We ran DFT-HSE06 on a complex of one oxygen vacancy and 2 fluorine atoms near the interface of SiO2 on the polar surfaces of GaN (a-SiO2/GaN(000-1) N-face, interface 2, 1.4 Å into the a-SiO2) (remark: one site in one model; shallow levels aren't counted) and found that its lowest-energy charge state over the entire GaN bandgap is 0.00 e.
We ran DFT-r2SCAN on a Ga dangling bond (backed by three N) with Mg in place of the Ga near the interface of Al2SiO5 on GaN(0001) (0.8 Å from the Al2SiO5/Ga-face GaN(0001) interface (interface 1), on the GaN side) (remark: one site in one model; shallow levels aren't counted) and found that its lowest-energy charge state over the entire GaN bandgap is 0.00 e.
When Zn on Ga's site with added H near the interface of Al2O3 on GaN(0001) (3.4 Å from the Al2O3/Ga-face GaN(0001) interface (interface 1), on the GaN side) is calculated with HISS (remark: one site in one model; shallow levels aren't counted), the lowest-energy charge state over the entire GaN bandgap is 0.00 e.
When a near-interface H_i at the GaN(0001)/HfO2 interface (3.9 Å into amorphous HfO2 from interface 1, Ga face (0001) of GaN against HfO2, bonded to 1 O at charge +1 and to 3 Hf at charge -1) is calculated with DFT-HSE06 (remark: one site in one model; shallow levels aren't counted; includes a wider rearrangement of the stack), the lowest-energy charge state over the entire GaN bandgap is 1 e.